A Ga atom (with a share of the trapped electrons; neighbours O at 1.86, 1.88 and 1.92 Å; nearest metal Ga at 2.59 Å; 1.59 Å from the defect) at an O vacancy (charge 0; the missing O was bonded to 3 Ga; nearest metals Ga at 1.4 Å, Ga at 1.6 Å, Ga at 2.8 Å, Ga at 3.2 Å and Ga at 3.4 Å) in amorphous In-Ga-O with In:Ga = 1:5 was studied in r²SCAN (remark: not checked against measurements; a learned potential made the glass; with the core hole its sign may differ), where its ΔE_B(Ga 1s, initial state) with respect to the pristine-film Ga average equals -0.07 eV and its change in the atom's initial-state Ga 1s binding energy on introducing the defect equals -0.05 eV.
Within r²SCAN, a Ga atom (bonded to 5 O; 3.71 Å from the defect) at an O vacancy holding one H (charge +1; as H on metal; the missing O was bonded to 1 In and 2 Ga; nearest metals Ga at 1.7 Å, In at 2.0 Å, Ga at 2.6 Å, Ga at 3.3 Å and In at 3.4 Å) in amorphous In-Ga-O with In:Ga = 1:2 (remark: not checked against measurements; a learned potential made the glass; without the cell's charged background, about 0.2 eV higher per unit of positive charge; with the core hole its sign may differ) is found to have a ΔE_B(Ga 1s, initial state) with respect to the pristine-film Ga average of 0.71 eV and a change in the atom's initial-state Ga 1s binding energy on introducing the defect of 0.52 eV.
A Ga atom (bonded to 5 O; 3.77 Å from the defect) at an O vacancy (charge 0; the missing O was bonded to 3 Ga; nearest metals Ga at 1.6 Å, Ga at 1.6 Å, Ga at 2.7 Å, Ga at 3.1 Å and Ga at 3.6 Å) in amorphous Ga₂O₃ (a-Ga₂O₃) was studied in r²SCAN (remark: not checked against measurements; a learned potential made the glass; with the core hole its sign may differ), where its ΔE_B(Ga 1s, initial state) with respect to the pristine-film Ga average equals -0.14 eV and its change in the atom's initial-state Ga 1s binding energy on introducing the defect equals 0.05 eV.
Within r²SCAN, a Ga atom (bonded to 4 O; 3.98 Å from the defect) at an O vacancy (charge +2; the missing O was bonded to 1 In and 3 Zn; nearest metals Zn at 1.8 Å, Zn at 2.0 Å, Zn at 2.2 Å, In at 2.4 Å and Ga at 3.5 Å) in a-In–Ga–Zn–O with cation ratio In:Ga:Zn = 1:1:4 (remark: not checked against measurements; a learned potential made the glass; without the cell's charged background, about 0.2 eV higher per unit of positive charge; with the core hole its sign may differ) is found to have a ΔE_B(Ga 1s, initial state) with respect to the pristine-film Ga average of -0.25 eV and a change in the atom's initial-state Ga 1s binding energy on introducing the defect of 0.02 eV.
A Ga atom (bonded to 4 O; 3.97 Å from the defect) at an O vacancy holding one H (charge -1; as H on metal; the missing O was bonded to 2 Ga and 1 Zn; nearest metals Ga at 1.9 Å, Zn at 2.1 Å, Ga at 2.6 Å, Zn at 3.0 Å and Zn at 3.1 Å) in amorphous Ga-Zn-O with Ga:Zn = 1:1 was studied in r²SCAN (remark: not checked against measurements; a learned potential made the glass; metals trap two of the electrons; without the cell's charged background, about 0.2 eV higher per unit of positive charge; with the core hole its sign may differ), where its ΔE_B(Ga 1s, initial state) with respect to the pristine-film Ga average equals -0.08 eV and its change in the atom's initial-state Ga 1s binding energy on introducing the defect equals -0.13 eV.
Within r²SCAN, a Ga atom (bonded to 4 O; 3.52 Å from the defect) at an O vacancy (charge +2; the missing O was bonded to 1 Ga and 3 Zn; nearest metals Zn at 2.3 Å, Zn at 2.4 Å, Zn at 2.7 Å, Ga at 3.0 Å and Ga at 3.5 Å) in amorphous Ga-Zn oxide (Ga:Zn = 1:2) (remark: not checked against measurements; a learned potential made the glass; without the cell's charged background, about 0.2 eV higher per unit of positive charge; with the core hole its sign may differ) is found to have a ΔE_B(Ga 1s, initial state) with respect to the pristine-film Ga average of 0.29 eV and a change in the atom's initial-state Ga 1s binding energy on introducing the defect of 0.05 eV.
A Ga atom (bonded to 5 O; 3.88 Å from the defect) at an O vacancy (charge 0; the missing O was bonded to 1 In, 2 Ga and 1 Zn; nearest metals In at 1.6 Å, Ga at 2.0 Å, Zn at 2.1 Å, Ga at 2.2 Å and Zn at 3.6 Å) in amorphous In-Ga-Zn oxide (In:Ga:Zn = 1:3:2) was studied in r²SCAN (remark: not checked against measurements; a learned potential made the glass; with the core hole its sign may differ), where its ΔE_B(Ga 1s, initial state) with respect to the pristine-film Ga average equals 0.20 eV and its change in the atom's initial-state Ga 1s binding energy on introducing the defect equals 0.19 eV.
Within r²SCAN, a Ga atom (neighbours O at 1.87, 1.90, 1.91, 1.92 and 2.30 Å; nearest metal Zn at 2.75 Å) in amorphous Ga-Zn oxide (Ga:Zn = 1:5) (defect-free, quenched sample 7) (remark: not checked against measurements; a learned potential made the glass) is found to have a ΔE_B(Ga 1s, initial state) with respect to the pristine-film Ga average of 0.22 eV.
A Ga atom (bonded to 5 O; 3.49 Å from the defect) at an O vacancy holding one H (charge +1; as H on metal; the missing O was bonded to 2 In and 1 Ga; nearest metals Ga at 1.9 Å, In at 2.3 Å, In at 2.6 Å, In at 3.2 Å and In at 3.4 Å) in amorphous In-Ga oxide (In:Ga = 2:1) was studied in r²SCAN (remark: not checked against measurements; a learned potential made the glass; without the cell's charged background, about 0.2 eV higher per unit of positive charge; with the core hole its sign may differ), where its ΔE_B(Ga 1s, initial state) with respect to the pristine-film Ga average equals 0.01 eV and its change in the atom's initial-state Ga 1s binding energy on introducing the defect equals 0.07 eV.
Within r²SCAN, a Ga atom (bonded to 4 O; 2.48 Å from the defect) at an O vacancy (charge +2; the missing O was bonded to 3 Ga and 1 Zn; nearest metals Zn at 2.3 Å, Ga at 2.4 Å, Ga at 2.5 Å, Ga at 2.6 Å and Ga at 3.2 Å) in amorphous Ga-Zn oxide (Ga:Zn = 5:1) (remark: not checked against measurements; a learned potential made the glass; includes a lasting rearrangement of the glass; without the cell's charged background, about 0.2 eV higher per unit of positive charge; with the core hole its sign may differ) is found to have a ΔE_B(Ga 1s, initial state) with respect to the pristine-film Ga average of 0.42 eV and a change in the atom's initial-state Ga 1s binding energy on introducing the defect of 0.07 eV.
A Ga atom (bonded to 4 O; 3.77 Å from the defect) at an O vacancy holding two H (charge 0; as two H on metals; the missing O was bonded to 1 In, 2 Ga and 1 Zn; nearest metals Ga at 1.7 Å, Zn at 1.8 Å, In at 2.2 Å, Ga at 3.1 Å and In at 3.7 Å) in a-In–Ga–Zn–O with cation ratio In:Ga:Zn = 2:1:1 was studied in r²SCAN (remark: not checked against measurements; a learned potential made the glass; with the core hole its sign may differ), where its ΔE_B(Ga 1s, initial state) with respect to the pristine-film Ga average equals -0.09 eV and its change in the atom's initial-state Ga 1s binding energy on introducing the defect equals -0.26 eV.
A Ga atom (bonded to 4 O; 3.70 Å from the defect) at interstitial H (charge -1; as H on metal; nearest metals Zn at 1.6 Å, Ga at 1.9 Å, Ga at 2.9 Å, Ga at 2.9 Å and Ga at 3.0 Å) in amorphous Ga-Zn oxide (Ga:Zn = 2:1) was studied in r²SCAN (remark: not checked against measurements; a learned potential made the glass; usually not the lowest form at this charge; without the cell's charged background, about 0.2 eV higher per unit of positive charge; with the core hole its sign may differ), where its ΔE_B(Ga 1s, initial state) with respect to the pristine-film Ga average equals -0.22 eV and its change in the atom's initial-state Ga 1s binding energy on introducing the defect equals -0.09 eV.
Within r²SCAN, a Ga atom (bonded to 4 O; 3.19 Å from the defect) at interstitial H (charge -1; as a hydroxyl; nearest metals Ga at 2.6 Å, In at 2.6 Å, In at 2.6 Å, Ga at 3.1 Å and In at 3.2 Å) in amorphous In-Ga-O with In:Ga = 1:1 (remark: not checked against measurements; a learned potential made the glass; it may ionize in a larger cell; metals trap two of the electrons, and in HSE06 such forms are almost never as stable as charge +1; includes a lasting rearrangement of the glass; without the cell's charged background, about 0.2 eV higher per unit of positive charge; with the core hole its sign may differ) is found to have a ΔE_B(Ga 1s, initial state) with respect to the pristine-film Ga average of -0.47 eV and a change in the atom's initial-state Ga 1s binding energy on introducing the defect of -0.04 eV.
Within r²SCAN, a Ga atom (bonded to 4 O; 2.36 Å from the defect) at interstitial H (charge -1; as a hydroxyl; nearest metals Ga at 2.4 Å, In at 2.4 Å, In at 2.5 Å, In at 2.7 Å and In at 3.5 Å) in amorphous In-Ga oxide (In:Ga = 3:1) (remark: not checked against measurements; a learned potential made the glass; metals trap two of the electrons, and in HSE06 such forms are almost never as stable as charge +1; includes a lasting rearrangement of the glass; without the cell's charged background, about 0.2 eV higher per unit of positive charge; with the core hole its sign may differ) is found to have a ΔE_B(Ga 1s, initial state) with respect to the pristine-film Ga average of 0.00 eV and a change in the atom's initial-state Ga 1s binding energy on introducing the defect of 0.09 eV.
Within r²SCAN, a Ga atom (bonded to 4 O and 1 H; to 4 O without the defect; 1.84 Å from the defect) at an O vacancy holding two H (charge 0; as two H on metals; the missing O was bonded to 1 In, 1 Ga and 2 Zn; nearest metals Zn at 1.9 Å, Zn at 2.0 Å, In at 2.2 Å, Ga at 2.3 Å and Ga at 3.6 Å) in a-In–Ga–Zn–O with cation ratio In:Ga:Zn = 1:4:1 (remark: not checked against measurements; a learned potential made the glass; includes a lasting rearrangement of the glass; with the core hole its sign may differ) is found to have a ΔE_B(Ga 1s, initial state) with respect to the pristine-film Ga average of 0.15 eV and a change in the atom's initial-state Ga 1s binding energy on introducing the defect of 0.07 eV.
Within r²SCAN, a Ga atom (with a share of the trapped electrons; neighbours O at 1.96, 1.96 and 1.99 Å; nearest metal Zn at 2.32 Å; 2.84 Å from the defect) at interstitial H (charge -1; as a hydroxyl; nearest metals In at 2.6 Å, Ga at 2.8 Å, In at 2.9 Å, Ga at 3.0 Å and In at 3.1 Å) in a-In–Ga–Zn–O with cation ratio In:Ga:Zn = 2:3:1 (remark: not checked against measurements; a learned potential made the glass; metals trap two of the electrons, and in HSE06 such forms are almost never as stable as charge +1; includes a lasting rearrangement of the glass; without the cell's charged background, about 0.2 eV higher per unit of positive charge; with the core hole its sign may differ) is found to have a ΔE_B(Ga 1s, initial state) with respect to the pristine-film Ga average of -0.12 eV and a change in the atom's initial-state Ga 1s binding energy on introducing the defect of -0.27 eV.
A Ga atom (bonded to 4 O; 2.48 Å from the defect) at interstitial H (charge -1; as a hydroxyl; nearest metals Ga at 2.5 Å, Ga at 2.6 Å, Ga at 2.6 Å, In at 2.8 Å and In at 2.8 Å) in a-In–Ga–Zn–O with cation ratio In:Ga:Zn = 3:2:1 was studied in r²SCAN (remark: not checked against measurements; a learned potential made the glass; it may ionize in a larger cell; metals trap two of the electrons, and in HSE06 such forms are almost never as stable as charge +1; includes a lasting rearrangement of the glass; without the cell's charged background, about 0.2 eV higher per unit of positive charge; with the core hole its sign may differ), where its ΔE_B(Ga 1s, initial state) with respect to the pristine-film Ga average equals 0.28 eV and its change in the atom's initial-state Ga 1s binding energy on introducing the defect equals 0.07 eV.
Within r²SCAN, a Ga atom (with a share of the trapped electrons; neighbours O at 1.88, 1.91 and 1.92 Å; nearest metal Zn at 2.58 Å; 1.63 Å from the defect) at an O vacancy with one H 2.2 Å away (charge -1; as H on metal; the missing O was bonded to 2 Ga and 1 Zn; the metals nearest to the vacant site are Ga at 1.6 Å, Zn at 1.7 Å, Ga at 2.7 Å, Zn at 3.1 Å and Zn at 3.2 Å) in amorphous In-Ga-Zn oxide (In:Ga:Zn = 1:1:2) (remark: not checked against measurements; a learned potential made the glass; metals trap two of the electrons, and in HSE06 such forms are almost never as stable as charge +1; includes a lasting rearrangement of the glass; without the cell's charged background, about 0.2 eV higher per unit of positive charge; with the core hole its sign may differ) is found to have a ΔE_B(Ga 1s, initial state) with respect to the pristine-film Ga average of -0.14 eV and a change in the atom's initial-state Ga 1s binding energy on introducing the defect of -0.16 eV.
Within r²SCAN, a Ga atom (bonded to 4 O; to 5 O without the defect; 2.22 Å from the defect) at an O vacancy (charge 0; the missing O was bonded to 1 Ga and 3 Zn; nearest metals Zn at 1.5 Å, Ga at 2.2 Å, Zn at 2.4 Å, Zn at 2.6 Å and Ga at 3.1 Å) in a-In–Ga–Zn–O with cation ratio In:Ga:Zn = 1:3:6 (remark: not checked against measurements; a learned potential made the glass; it may ionize in a larger cell; with the core hole its sign may differ) is found to have a ΔE_B(Ga 1s, initial state) with respect to the pristine-film Ga average of 0.34 eV and a change in the atom's initial-state Ga 1s binding energy on introducing the defect of 0.19 eV.
Within r²SCAN, a Ga atom (bonded to 4 O; 2.46 Å from the defect) at interstitial H (charge +1; as a hydroxyl; nearest metals Ga at 2.4 Å, Ga at 2.5 Å, In at 2.6 Å, Ga at 2.7 Å and In at 3.0 Å) in a-In–Ga–Zn–O with cation ratio In:Ga:Zn = 1:2:1 (remark: not checked against measurements; a learned potential made the glass; without the cell's charged background, about 0.2 eV higher per unit of positive charge; with the core hole its sign may differ) is found to have a ΔE_B(Ga 1s, initial state) with respect to the pristine-film Ga average of 0.02 eV and a change in the atom's initial-state Ga 1s binding energy on introducing the defect of 0.11 eV.
Within r²SCAN, a Ga atom (bonded to 4 O; 2.62 Å from the defect) at interstitial H (charge +1; as a hydroxyl; nearest metals Zn at 2.3 Å, Zn at 2.4 Å, Zn at 2.5 Å, Ga at 2.6 Å and In at 2.9 Å) in a-InGaZnO₄ (cooling rate 3 K/ps) (remark: not checked against measurements; a learned potential made the glass; includes a lasting rearrangement of the glass; without the cell's charged background, about 0.2 eV higher per unit of positive charge; with the core hole its sign may differ) is found to have a ΔE_B(Ga 1s, initial state) with respect to the pristine-film Ga average of 0.08 eV and a change in the atom's initial-state Ga 1s binding energy on introducing the defect of -0.01 eV.